First-principles data

formula, system, functional, remark, segregation energy from an interstitial site in bulk Mo (negative if bound) [eV]
hydrogen at the Σ19 (116)[1-10] symmetric tilt boundary of body-centered cubic Mo, "most stable interstitial site, one solute atom per 0.61 nm²", DFT-r2SCAN, this method missed its lab check, -0.98